Calculated properties

Si3N4(10-10) (β phase, NH2: 4.5 nm⁻², NH: 4.5 nm⁻²), surface N atom (bonded to 3 H and Si; donating an H bond to Cl, donating 2 H bonds to N; level with the adsorbate-free surface's top heavy atom) beside reacted HCl (split into Cl (with no bond to the surface) and H (on N)), coverage 0.76 per nm² by r2SCAN on r2SCAN+rVV10 geometries (remark: other products may be lower) => Bader charge of N (ground state) -1.61 e, Bader charge of N (with the core hole, counting its charge) -1.50 e
gaseous SiH2F(NsBu2), name: (di-sec-butylamino)fluorosilane by ωB97X-D3(BJ) => H-Si-H angle 113 degrees, smallest H-Si-N angle 108 degrees, largest H-Si-N angle 111 degrees
Ti_Al substitution at the CSL Σ3 (112)[1-10] symmetric tilt boundary in Al3Sc with the L1_2 structure, substituting for Al 2.8 Å from the boundary plane, one solute atom per 1.64 nm² by DFT-r2SCAN (remark: not checked against measurements) => segregation energy from a substitutional site in bulk Al3Sc (negative if bound) -0.21 eV
short-circuited Cu(111)/wurtzite Al0.75Y0.25N(0001)/Cu(111) capacitor, 8 cation planes thick, ordered alloy with zigzag chains of the rarer cation, fcc Cu strained to fit the film, abrupt single-domain model by PBEsol on r2SCAN+rVV10 geometries (remark: the same calculation in HSE06 missed its lab check) => electron barrier (interface that the polarization points away from) 1.19 eV, electron barrier (interface that the polarization points toward) 1.27 eV, hole barrier (interface that the polarization points away from) 1.54 eV, hole barrier (interface that the polarization points toward) 1.46 eV
rutile-based superlattice of TiO2 and SiO2 layered parallel to the (001) plane, 1 and 1 cation planes in turn, stress-free, space group Cmmm by G0W0@PBEsol on r2SCAN+rVV10 geometries (remark: not checked against measurements) => theoretical band gap 3.18 eV
gaseous SnMe2Cl2⁺, doublet, cation of: dichlorodimethyltin by ωB97X-D3(BJ) => Cl-Sn-Cl angle 111 degrees
gas-phase ion-pair formation e⁻ + Ta(NtBu)Br → TaBr⁻ + NtBu⁺ (rearranged) + e⁻ by r2SCAN-D4//ωB97X-D3(BJ) (remark: not checked against measurements; a ground state's spin is unsure) => thermochemical threshold energy at 0 K 10.67 eV
Mn at the Σ5 symmetric tilt grain boundary on the (210) plane with [001] tilt axis in fcc Cu, one solute atom per 0.86 nm² by DFT-PBEsol (remark: only its sign in r2SCAN was checked against measurements) => Rice-Wang change in the work of separation per solute atom (negative if embrittling) (solute at its most stable site on either fracture surface) 0.24 eV
aluminium (Al) (space group No. 225), Si-F complex (substitutional Si and off-center substitutional F on two Al sites), 108-site supercell, 3.34 Å apart, on lattice sites 4.88 Å apart, sharing 2 host neighbours, F beside 3 Al by RPBE on rescaled r2SCAN geometries (remark: the same calculation in r2SCAN missed its lab check on indium's pairs in Cu and Ag; takes r2SCAN's k-mesh correction, which is too large for this functional; may include binding to the vacancy beside F) => binding energy (positive if they attract) -0.002 eV
the product complex of the gas-phase ligand exchange PtF6 + AlH3 → PtHF5 + AlH2F, triplet by ωB97X-D3(BJ) => net spin population on the first reactant's atoms 1.05
amorphous InGaZnO4 (cooled at 270 K/ps), O atom (bonded to 2 In and 2 Zn; 3.03 Å from the defect) at interstitial H (charge -1; as a hydroxyl; nearest metals Ga at 2.5 Å, Ga at 2.6 Å, Zn at 2.6 Å, In at 2.7 Å and Ga at 2.8 Å) by DFT-r2SCAN (remark: not checked against measurements; a learned potential made the glass; it may ionize in a larger cell; metals trap two of the electrons, and in HSE06 such forms are almost never as stable as charge +1; includes a lasting rearrangement of the glass; without the cell's charged background, about 0.2 eV higher per unit of positive charge; with the core hole its sign may differ) => initial-state O 1s binding-energy shift (relative to its element's mean in the defect-free film) 0.07 eV, initial-state O 1s binding-energy shift (relative to the same atom without the defect) 0.28 eV
O vacancy capturing one H in amorphous In-Zn-O (In:Zn = 5:1), mean over sites by DFT-r2SCAN (remark: a learned potential made the glass; not checked against measurements) => reaction energy per H of filling the vacancy from H2 gas (negative if favourable) (charge +2 when empty and +1 when filled, Fermi level at the conduction band minimum) 0.13 eV, reaction energy per H of filling the vacancy from H2 gas (negative if favourable) (charge 0 when empty and +1 when filled, Fermi level at the conduction band minimum) -1.01 eV
pentamolybdenum trisilicide (Mo5Si3) (space group No. 140), (101) face, outer planes as cut: Mo/MoSi/Mo/Si at depths of 0.0/0.1/0.2/0.5 Å, axes: 9.7 × 9.7 × 4.9 Å by optB88-vdW//rev-vdW-DF2 (remark: not checked against measurements) => surface energy (at mid-range chemical potentials) 2.87 J/m²
titanium-doped ZrO2 in the polar Pca2_1 phase, Ti on 6.25% of cation sites, (111) film at +2% biaxial strain, one quasi-random Zr30Ti2O64 cell, uniform polarization reversal through the tetragonal structure by DFT-r2SCAN (remark: not checked against measurements) => switching barrier 29.8 meV per formula unit, energy of the reversed state relative to the start, with the dopants left in place 10.0 meV per formula unit, spontaneous polarization (half the charge switched along c) 41.1 μC/cm²
aqueous conversion of [RuO(HO2)(O2)(OH)(H2O)] (trigonal bipyramidal, triplet, ligand bound by 2 O, protonated at O) to [RuO(HO2)2(OH)2] (trigonal bipyramidal, singlet, ligand bound by 2 O, protonated at O ×2), balanced by liquid water; ligand, in any protonation state: peroxide by PBE0-D3(BJ)/SMD//B3LYP-D4 with no outer waters (remark: not checked against measurements; a ligand is largely a radical, so the oxidation state is only formal) => standard Gibbs energy change at 25 °C 15.1 kJ/mol
gas-phase reaction BiH2Cl → BiH2 + Cl by PBE0-D3(BJ) => Bi-Cl distance to the leaving ligand in the reactant 2.449 Å, total Wiberg-Mayer bond order to the leaving ligand 0.83, relaxed force constant of the bond that breaks 193 N/m, Bader charge on the leaving ligand in the reactant -0.55 e, electronic dissociation energy to unrelaxed fragments 315 kJ/mol